The reaction SiH3(NSi2H6) → SiH2(NSi2H6)* + H* at a full inhibitor layer of butanethiol (bound by BuSH → C4H9S* + ½ H2; 6.1 per nm²), less one molecule per cell, on bare W(110) (1.48 nm² cell) was studied in r2SCAN+rVV10 (remark: other bonds change too; the reference layer relaxed to a lower form), where its atoms-in-molecules (AIM) charge of the reacting Si atom at the transition state equals 1.05 e and its atoms-in-molecules (AIM) charge of the reacting H atom at the transition state equals -0.45 e.

Within r2SCAN+rVV10, the reaction [C6H5O3P]H* + HfCl4 → [C6H5O3P]HfCl3* + HCl at a full inhibitor layer of phenylphosphonic acid (bound by PhPO3H2 + OH* → PC6H5O3* + H* + H2O; 3.3 per nm²), less one molecule per cell, on a-HfO2 (6.7 OH/nm²) (1.19 nm² surface unit cell) (remark: one patch of a glass that a learned potential made) is found to have a d(H–Cl) of the reacting pair at the TS of 1.43 angstrom, a d(Hf–O) of the reacting pair at the TS of 2.22 angstrom, a d(O–H) of the reacting pair at the TS of 1.41 angstrom and a d(Hf–Cl) of the reacting pair at the TS of 2.77 angstrom.

The reaction MoOCl4 → MoOCl4* (with its Mo=O added across a bond of the surface's Si, which opens) on (101) face of α-cristobalite (SiO2) bearing 4.9 chlorine atoms per square nanometer (1.63 nm² surface unit cell) was studied in r2SCAN+rVV10 (remark: this method missed its lab check on barriers), where its activation energy from the adsorbed state equals 2.21 eV and its apparent activation energy relative to the separated reactants equals 1.72 eV.

Within rev-vdW-DF2//r2SCAN+rVV10, the reaction HfCl4 → HfCl3* + Cl* at a full inhibitor layer of 1-hexene (bound by BuCHCH2 → C6H11* + ½ H2; 4.4 per nm²), less one molecule per cell, on clean (0001) surface of ruthenium (1.57 nm² surface unit cell) (remark: not checked against measurements; the inhibitors move aside, over an unknown barrier; the top may be a constrained point on the way into the layer) is found to have an apparent activation energy relative to the separated reactants of 0.02 eV and an E_TS(inhibited) − E_TS(uninhibited), each at its best site of 2.35 eV.

Within rev-vdW-DF2//r2SCAN+rVV10, the reaction Co(CO)3(NO) → O* + C3CoNO3* at a full inhibitor layer of butanethiol (bound by BuSH → C4H9S* + ½ H2; 5.6 per nm²) on bare TiN(100) surface (1.78 nm² surface unit cell) (remark: not checked against measurements; a higher saddle may lie on the way; an unconfirmed saddle; the inhibitors move aside, over an unknown barrier; the reference layer relaxed to a lower form) is found to have an apparent activation energy relative to the separated reactants of 2.71 eV and an E_TS(inhibited) − E_TS(uninhibited), each at its best site of 3.95 eV.

The reaction Hf(MeCp)2Me2 → Hf(MeCp)2Me* + Me* (Hf(MeCp)2Me2 = dimethylbis(methylcyclopentadienyl)hafnium) at a full inhibitor layer of butanethiol (bound by BuSH → C4H9S* + ½ H2; 6.1 per nm²), less one molecule per cell, on bare Cu(111) (1.48 nm² cell) was studied in optB88-vdW//r2SCAN+rVV10 (remark: not checked against measurements; a higher saddle may lie on the way; a surface atom is drawn up, over an unknown barrier; from a constrained structure, not a true saddle; its electronic state is in doubt; the inhibitors move aside, over an unknown barrier), where its apparent activation energy relative to the separated reactants equals 2.23 eV, its activation energy from the adsorbed state equals 3.15 eV and its E_TS(inhibited) − E_TS(uninhibited), each at its best site equals 2.33 eV.